Within r²SCAN, RbNaAsH in P3m1 is found to have a harmonic average of the effective mass of holes over crystal directions of 1.076 mₑ. InSnCrF6 in P3 was studied in rVV10 (remark: doubtful), where its harmonic average of the effective mass of holes over crystal directions equals 6.310 mₑ. TiSnPtS6 in R3 was studied in r²SCAN, where its harmonic average of the effective mass of holes over crystal directions equals 1.034 mₑ. Within r²SCAN+rVV10, BaSrZr2O6 in P-6m2 is found to have a harmonic average of the effective mass of holes over crystal directions of 1.882 mₑ. Na4Mg2Zn2Sb3As in Fmm2 was studied in r²SCAN, where its harmonic average of the effective mass of holes over crystal directions equals 0.223 mₑ and its highest Γ-point phonon frequency of the simulation cell equals 289.1 cm^-1. Within r²SCAN, SrGaAlTe4 in P4/nbm is found to have a harmonic average of the effective mass of holes over crystal directions of 0.563 mₑ. Cs2TeO4 (cesium tellurate) in I4/mmm was studied in mBEEF, where its harmonic average of the effective mass of holes over crystal directions equals 1.918 mₑ. Within rVV10, Y2In2Se3S3 in Cm is found to have a harmonic average of the effective mass of holes over crystal directions of 0.560 mₑ, a modulus of rigidity (Hill average) of 16.96 GPa, a Young's modulus (Voigt–Reuss–Hill average) of 44.35 GPa, a highest Γ-point phonon frequency of the simulation cell of 324.5 cm^-1, an enthalpy of mixing ΔH_mix from the P3m1 end members YInSe3 and YInS3 of 4.323 meV per atom and an isotropic Poisson ratio (VRH) of 0.307. AlGa3P2AsSb in Pmm2 was studied in r²SCAN (remark: doubtful), where its harmonic average of the effective mass of holes over crystal directions equals 0.304 mₑ. Within SCAN, B2PN in R3m is found to have a harmonic average of the effective mass of holes over crystal directions of 0.300 mₑ. Within r²SCAN, InAl4Sb5 in I-4 is found to have a harmonic average of the effective mass of holes over crystal directions of 0.179 mₑ. Al4TeS3 in Cm was studied in rVV10, where its harmonic average of the effective mass of holes over crystal directions equals 0.497 mₑ, its modulus of rigidity (Hill average) equals 15.39 GPa, its Young's modulus (Voigt–Reuss–Hill average) equals 39.38 GPa, its highest Γ-point phonon frequency of the simulation cell equals 457.2 cm^-1, its enthalpy of mixing ΔH_mix from the P-3m1 end members AlTe and AlS equals 43.72 meV per atom and its isotropic Poisson ratio (VRH) equals 0.279. Within OFR2, Pb3WO6 in C2/m is found to have a harmonic average of the effective mass of holes over crystal directions of 0.545 mₑ. Sr3Ca3SiS8 in R-3m was studied in rev-vdW-DF2, where its harmonic average of the effective mass of holes over crystal directions equals 0.570 mₑ. Within AM05, Sr2HfS4 in I4/mmm is found to have a harmonic average of the effective mass of holes over crystal directions of 0.765 mₑ. Within PBEsol, In2Te5 in I4/m is found to have a harmonic average of the effective mass of holes over crystal directions of 0.286 mₑ, a modulus of rigidity (Hill average) of 15.26 GPa, a Young's modulus (Voigt–Reuss–Hill average) of 36.37 GPa, an elastic modulus C11 of 42.33 GPa, an elastic modulus C12 of 3.49 GPa and an elastic modulus C13 of 8.44 GPa.